According to r2SCAN+SOC, ZnHgSe2 (space group Cm) has a volume of 25.8 Å³ per atom.
At the MACE-MPA-0 (machine-learned potential) level, monoclinic V2AgGa (space group P2_1/m) shows a volume of 15.0 Å³ per atom.